Calculated properties

DFT (r2SCAN) gives TaAlRu₄ [F4̄3m] a density of 11.26 g/cm³, a mean distance to the nearest neighbour of 2.651 Å, a lattice constant a of 7.121 Å and a mean distance from the Ru site to its 6 nearest neighbours of 2.518 Å. hybrid DFT (HSE06) predicts that Pb2Mg2S3Se [Pmm2] has a density of 4.468 g/cm³, a mean distance to the nearest neighbour of 2.591 Å, a lattice constant a of 4.253 Å, a lattice constant b of 4.372 Å, a lattice constant c of 12.76 Å and a mean distance from the Pb site to its 4 nearest neighbours of 2.865 Å.